1. fluorinated monoclinic HfO2(001) surface with 7.6 bridging F atoms per nm², Si atom (bonded to N and 3 C) of intact adsorbed SiMe3(NMe2), coverage 0.95 × 10¹⁴ cm⁻²: PBEsol ΔSCF on r2SCAN+rVV10 geometries (remark: not checked against measurements; one of several forms of this termination; the surface is metastable, as it has a lower form) Si 2p3/2 binding energy shift with respect to Si bound to one N and 3 C in gaseous (dimethylamino)trimethylsilane 0.43 eV
2. gas-phase proton-transfer reaction WCl5 + H2O2 → W(OOH)Cl4 + HCl: transition-state theory with Eckart tunneling on PBE0-D3(BJ)//ωB97X-D3(BJ) (remark: the same calculation in ωB97M-V missed its lab check on rates; strong spin-orbit coupling is left out) common logarithm of the high-pressure limiting rate coefficient in cm³ molecule⁻¹ s⁻¹ at 100 °C -15.3, common logarithm of the high-pressure limiting rate coefficient in cm³ molecule⁻¹ s⁻¹ at 200 °C -15.0, common logarithm of the high-pressure limiting rate coefficient in cm³ molecule⁻¹ s⁻¹ at 300 °C -14.8, common logarithm of the high-pressure limiting rate coefficient in cm³ molecule⁻¹ s⁻¹ at 400 °C -14.6
3. bare TiN(100), ordered monolayer of the alcohol C4H10O (R-OH → RO* + ½ H2, R = butyl), 4.48 molecules per nm², 2 per cell: BEEF-vdW on rev-vdW-DF2 geometries (remark: not checked against measurements) grafting energy per molecule from the vapour onto the ungrafted surface (favourable when negative) -1.34 eV, work function of the bare surface 3.14 eV
4. reactant complex for gas-phase abstraction from Hf(CH3O)4 by atomic bromine to give Hf(CH3O)3(HCHO) and HBr, doublet spin state: PW6B95-D3(BJ)//ωB97X-D3(BJ) (remark: not checked against measurements) relative enthalpy ΔH at 298 K (isolated reactants taken as zero) -39.2 kJ mol⁻¹
5. polar orthorhombic ZrO2 (space group Pca2_1) with 6.25% of the cations replaced by Y and 3.12% by Mo, zero external stress, one Zr29Y2MoO64 SQS supercell, one domain, index 1 for the long axis and 3 for the polar axis, pointing along P relative to fluorite: LDA (remark: not checked against measurements) piezoelectric constant e33 -1.87 C m⁻², piezoelectric constant e31 -1.43 C m⁻², piezoelectric constant e32 -1.79 C m⁻², piezoelectric constant e15 -0.18 C m⁻², piezoelectric constant e24 0.82 C m⁻²
6. Nb3B4 [Immm], (011) single crystal, transport along [100], fully diffuse surface scattering (p = 0): r2SCAN + a Boltzmann size-effect model (remark: not checked against measurements; its bulk resistivity comes from a calculation that missed its lab check) ρ_film (5 nm, 295 K) 17.8 μΩ·cm, ρ_film (10 nm, 295 K) 12.8 μΩ·cm, ρ_film (20 nm, 295 K) 10.2 μΩ·cm
7. theta-Al2O3, complex of a hafnium-on-aluminum substitution and a missing aluminum atom (HfAl–VAl), charge -1, spin 1/2, on the Al site with 4 O at a mean 1.77 Å and the Al site with 6 O at a mean 1.93 Å, about Cs symmetry, nucleus: Hf with 6 O at 1.98 to 2.17 Å, part of the defect, 6.58 Å from the atom with the most spin: DD-PBE0 on HSE06 geometries (remark: the isotropic part lacks core polarization) Hf-177 isotropic HFCC -0.02 MHz, ¹⁷⁷Hf dipolar HFC A_dip (A∥ = A_iso + 2A_dip) 0.01 MHz
8. 2H-AlN, complex of an yttrium-on-aluminum substitution and a missing nitrogen atom (YAl–VN), charge 0, spin 1/2, about Cs symmetry, nucleus: N with 4 Al at 1.87 to 1.90 Å, 3.68 Å from the atom with the most spin, mean of 2 alike: r2SCAN on HSE06 geometries net unpaired spin inside the atomic Voronoi polyhedron 0.045 electrons
9. monoclinic ZrO2(-111) bearing 2.3 terminal OH, 2.3 bridging OH and 2.3 H2O per nm² (hydroxylated), reaction O-H* + WF6 → O-WF5* + HF (first ligand exchange), A_cell = 1.33 nm²: RPBE//r2SCAN+rVV10 (remark: not checked against measurements) E_ads before reaction (negative = bound) 0.73 eV, E(separated products) − E(separated reactants) 0.35 eV, energy of the separated products relative to the separated reactants for the best site identified 0.16 eV, reaction energy ΔEr before product desorption, referenced to the separated reactants 0.09 eV, desorption energy of the gas-phase product 0.26 eV
10. [Sn(C6H5O2)(H2O)2]+ (solvent: water), distorted seesaw, singlet, ligand bound by 1 phenolic O and 1 phenolic OH, protonated at coordinated phenolic O; ligand, in any protonation state: catecholate: ωB97M-V/SMD//B3LYP-D4 with no outer waters q_IAO(Sn) 1.21 e, intrinsic atomic orbital charge on the catecholate ligand -0.53 e, average IAO charge per water ligand 0.16 e, IAO partial charge of the most positively charged hydrogen atom 0.439 e
11. β-Ga2O3 [C2/m], complex of a calcium-on-gallium substitution and a zinc-on-gallium substitution (CaGa–ZnGa), charge -1, spin 1/2, on the Ga site with 4 O at a mean 1.84 Å and the Ga site with 6 O at a mean 2.00 Å, about C1 symmetry, nucleus: O with 3 Ga at 1.87 to 2.00 Å, 2.5 Å from the atom with the most spin: HSE06 PAW-sphere p spin population of the atom 0.113 electrons
12. BN in the cubic F-43m structure with 3.12% of the N atoms replaced by O (2.7×10²¹ cm⁻³), neutral dopants on a regular lattice, r2SCAN cell of the dopant-free crystal, SOC off: TASK on r2SCAN geometries (remark: the same calculation in HSE06 missed its lab check) calculated Eg(charged) − Eg(neutral) for the undoped host with as many extra electrons in jellium -0.060 eV, electron effective mass from the plasma frequency (undoped host in jellium, same n) 0.418 m₀, unscreened free-carrier plasma energy of the undoped crystal with as many electrons and a uniform neutralising background 2.96 eV